DFT results

Within binary-encounter-Bethe (BEB) theory on Hartree-Fock orbitals with an ωB97M-V threshold, gaseous LuBr (name: lutetium monobromide) (remark: not checked against measurements; Hartree-Fock's electronic state may differ from DFT's) is found to have a total ionisation cross section σ_ion for 8 eV electrons of 0.310 Å², a total ionisation cross section σ_ion for 10 eV electrons of 1.12 Å², a total ionisation cross section σ_ion for 12 eV electrons of 2.00 Å², a total ionisation cross section σ_ion for 15 eV electrons of 3.79 Å², a total ionisation cross section σ_ion for 20 eV electrons of 5.93 Å² and a total ionisation cross section σ_ion for 30 eV electrons of 8.03 Å².

gaseous Mo(OMe)4 (name: tetramethoxomolybdenum) was studied in binary-encounter-Bethe (BEB) theory on Hartree-Fock orbitals with an ωB97M-V threshold (remark: not checked against measurements; its ionization threshold is unsure; Hartree-Fock's electronic state may differ from DFT's; a ground state's spin is unsure), where its total ionisation cross section σ_ion for 8 eV electrons equals 0.265 Å², its total ionisation cross section σ_ion for 10 eV electrons equals 0.694 Å², its total ionisation cross section σ_ion for 12 eV electrons equals 1.08 Å², its total ionisation cross section σ_ion for 15 eV electrons equals 2.75 Å², its total ionisation cross section σ_ion for 20 eV electrons equals 6.66 Å² and its total ionisation cross section σ_ion for 30 eV electrons equals 13.5 Å².

gaseous Zr(OMe)2 (name: dimethoxozirconium) was studied in binary-encounter-Bethe (BEB) theory on Hartree-Fock orbitals with an ωB97M-V threshold (remark: not checked against measurements; Hartree-Fock's electronic state may differ from DFT's; a ground state's spin is unsure; spin-contaminated), where its total ionisation cross section σ_ion for 8 eV electrons equals 1.18 Å², its total ionisation cross section σ_ion for 10 eV electrons equals 2.18 Å², its total ionisation cross section σ_ion for 12 eV electrons equals 2.94 Å², its total ionisation cross section σ_ion for 15 eV electrons equals 4.42 Å², its total ionisation cross section σ_ion for 20 eV electrons equals 6.95 Å² and its total ionisation cross section σ_ion for 30 eV electrons equals 10.7 Å².

gaseous Si(OtBu)3 (name: tris(tert-butoxo)silicon) was studied in binary-encounter-Bethe (BEB) theory on Hartree-Fock orbitals with an ωB97M-V threshold (remark: not checked against measurements), where its total ionisation cross section σ_ion for 8 eV electrons equals 0.198 Å², its total ionisation cross section σ_ion for 10 eV electrons equals 0.512 Å², its total ionisation cross section σ_ion for 12 eV electrons equals 0.825 Å², its total ionisation cross section σ_ion for 15 eV electrons equals 3.08 Å², its total ionisation cross section σ_ion for 20 eV electrons equals 10.9 Å² and its total ionisation cross section σ_ion for 30 eV electrons equals 23.4 Å².

Within binary-encounter-Bethe (BEB) theory on Hartree-Fock orbitals with an ωB97M-V threshold, gaseous Sn(NHMe)(NEtMe) (name: (ethylmethylamido)(methylamido)tin) (remark: not checked against measurements) is found to have a total ionisation cross section σ_ion for 8 eV electrons of 0.181 Å², a total ionisation cross section σ_ion for 10 eV electrons of 1.31 Å², a total ionisation cross section σ_ion for 12 eV electrons of 2.55 Å², a total ionisation cross section σ_ion for 15 eV electrons of 4.59 Å², a total ionisation cross section σ_ion for 20 eV electrons of 8.93 Å² and a total ionisation cross section σ_ion for 30 eV electrons of 15.1 Å².

gaseous Ta(NtBu)(NMe2)2 (name: (tert-butylimido)bis(dimethylamido)tantalum) was studied in binary-encounter-Bethe (BEB) theory on Hartree-Fock orbitals with an ωB97M-V threshold (remark: not checked against measurements; Hartree-Fock's electronic state may differ from DFT's), where its total ionisation cross section σ_ion for 8 eV electrons equals 0.324 Å², its total ionisation cross section σ_ion for 10 eV electrons equals 1.00 Å², its total ionisation cross section σ_ion for 12 eV electrons equals 2.38 Å², its total ionisation cross section σ_ion for 15 eV electrons equals 5.23 Å², its total ionisation cross section σ_ion for 20 eV electrons equals 12.2 Å² and its total ionisation cross section σ_ion for 30 eV electrons equals 22.5 Å².

Within binary-encounter-Bethe (BEB) theory on Hartree-Fock orbitals with an ωB97M-V threshold, gaseous SiH2(NSi2H6) (name: (disilylamido)dihydridosilicon) (remark: not checked against measurements) is found to have a total ionisation cross section σ_ion for 8 eV electrons of 0.0514 Å², a total ionisation cross section σ_ion for 10 eV electrons of 0.389 Å², a total ionisation cross section σ_ion for 12 eV electrons of 0.744 Å², a total ionisation cross section σ_ion for 15 eV electrons of 2.14 Å², a total ionisation cross section σ_ion for 20 eV electrons of 5.51 Å² and a total ionisation cross section σ_ion for 30 eV electrons of 10.2 Å².

gaseous ZrCl2(NH2) (name: amidodichlorozirconium) was studied in binary-encounter-Bethe (BEB) theory on Hartree-Fock orbitals with an ωB97M-V threshold (remark: not checked against measurements; Hartree-Fock's electronic state may differ from DFT's), where its total ionisation cross section σ_ion for 8 eV electrons equals 0.102 Å², its total ionisation cross section σ_ion for 10 eV electrons equals 0.395 Å², its total ionisation cross section σ_ion for 12 eV electrons equals 0.685 Å², its total ionisation cross section σ_ion for 15 eV electrons equals 2.26 Å², its total ionisation cross section σ_ion for 20 eV electrons equals 5.44 Å² and its total ionisation cross section σ_ion for 30 eV electrons equals 9.39 Å².

Within binary-encounter-Bethe (BEB) theory on Hartree-Fock orbitals with an ωB97M-V threshold, gaseous Sn(vinyl) (name: vinyltin) (remark: not checked against measurements) is found to have a total ionisation cross section σ_ion for 8 eV electrons of 0.426 Å², a total ionisation cross section σ_ion for 10 eV electrons of 1.20 Å², a total ionisation cross section σ_ion for 12 eV electrons of 2.32 Å², a total ionisation cross section σ_ion for 15 eV electrons of 3.82 Å², a total ionisation cross section σ_ion for 20 eV electrons of 5.97 Å² and a total ionisation cross section σ_ion for 30 eV electrons of 8.52 Å².

Within binary-encounter-Bethe (BEB) theory on Hartree-Fock orbitals with an ωB97M-V threshold, gaseous Si(NEt2)2 (name: bis(diethylamido)silicon) (remark: not checked against measurements) is found to have a total ionisation cross section σ_ion for 8 eV electrons of 0.145 Å², a total ionisation cross section σ_ion for 10 eV electrons of 0.832 Å², a total ionisation cross section σ_ion for 12 eV electrons of 1.86 Å², a total ionisation cross section σ_ion for 15 eV electrons of 4.13 Å², a total ionisation cross section σ_ion for 20 eV electrons of 10.2 Å² and a total ionisation cross section σ_ion for 30 eV electrons of 19.4 Å².

gaseous Co(C2H4) (name: (ethylene)cobalt) was studied in binary-encounter-Bethe (BEB) theory on Hartree-Fock orbitals with an ωB97M-V threshold (remark: not checked against measurements; its ionization threshold is unsure; Hartree-Fock's electronic state may differ from DFT's; a ground state's spin is unsure; spin-contaminated), where its total ionisation cross section σ_ion for 8 eV electrons equals 0.756 Å², its total ionisation cross section σ_ion for 10 eV electrons equals 1.54 Å², its total ionisation cross section σ_ion for 12 eV electrons equals 2.28 Å², its total ionisation cross section σ_ion for 15 eV electrons equals 3.27 Å², its total ionisation cross section σ_ion for 20 eV electrons equals 4.89 Å² and its total ionisation cross section σ_ion for 30 eV electrons equals 7.09 Å².

Within binary-encounter-Bethe (BEB) theory on Hartree-Fock orbitals with an ωB97M-V threshold, gaseous Hf(NH3) (name: amminehafnium) (remark: not checked against measurements; Hartree-Fock's electronic state may differ from DFT's) is found to have a total ionisation cross section σ_ion for 8 eV electrons of 3.26 Å², a total ionisation cross section σ_ion for 10 eV electrons of 5.53 Å², a total ionisation cross section σ_ion for 12 eV electrons of 7.16 Å², a total ionisation cross section σ_ion for 15 eV electrons of 8.80 Å², a total ionisation cross section σ_ion for 20 eV electrons of 10.5 Å² and a total ionisation cross section σ_ion for 30 eV electrons of 12.0 Å².

gaseous Nb(NtBu)Cl (name: (tert-butylimido)chloroniobium) was studied in binary-encounter-Bethe (BEB) theory on Hartree-Fock orbitals with an ωB97M-V threshold (remark: not checked against measurements; Hartree-Fock's electronic state may differ from DFT's), where its total ionisation cross section σ_ion for 8 eV electrons equals 0.180 Å², its total ionisation cross section σ_ion for 10 eV electrons equals 0.608 Å², its total ionisation cross section σ_ion for 12 eV electrons equals 1.33 Å², its total ionisation cross section σ_ion for 15 eV electrons equals 3.54 Å², its total ionisation cross section σ_ion for 20 eV electrons equals 8.21 Å² and its total ionisation cross section σ_ion for 30 eV electrons equals 14.6 Å².

gaseous Mo(acac) (name: (acetylacetonato)molybdenum) was studied in binary-encounter-Bethe (BEB) theory on Hartree-Fock orbitals with an ωB97M-V threshold (remark: not checked against measurements; Hartree-Fock's electronic state may differ from DFT's; a ground state's spin is unsure), where its total ionisation cross section σ_ion for 8 eV electrons equals 0.946 Å², its total ionisation cross section σ_ion for 10 eV electrons equals 1.67 Å², its total ionisation cross section σ_ion for 12 eV electrons equals 2.67 Å², its total ionisation cross section σ_ion for 15 eV electrons equals 4.28 Å², its total ionisation cross section σ_ion for 20 eV electrons equals 7.75 Å² and its total ionisation cross section σ_ion for 30 eV electrons equals 13.1 Å².

gaseous Mg(iPr-amd) (name: (N,N'-diisopropylacetamidinato)magnesium) was studied in binary-encounter-Bethe (BEB) theory on Hartree-Fock orbitals with an ωB97M-V threshold (remark: not checked against measurements), where its total ionisation cross section σ_ion for 8 eV electrons equals 1.20 Å², its total ionisation cross section σ_ion for 10 eV electrons equals 2.22 Å², its total ionisation cross section σ_ion for 12 eV electrons equals 3.15 Å², its total ionisation cross section σ_ion for 15 eV electrons equals 5.37 Å², its total ionisation cross section σ_ion for 20 eV electrons equals 10.9 Å² and its total ionisation cross section σ_ion for 30 eV electrons equals 19.1 Å².

Within binary-encounter-Bethe (BEB) theory on Hartree-Fock orbitals with an ωB97M-V threshold, gaseous P(OEt)2 (name: diethoxophosphorus) (remark: not checked against measurements) is found to have a total ionisation cross section σ_ion for 8 eV electrons of 0.117 Å², a total ionisation cross section σ_ion for 10 eV electrons of 0.430 Å², a total ionisation cross section σ_ion for 12 eV electrons of 0.764 Å², a total ionisation cross section σ_ion for 15 eV electrons of 1.82 Å², a total ionisation cross section σ_ion for 20 eV electrons of 5.01 Å² and a total ionisation cross section σ_ion for 30 eV electrons of 10.3 Å².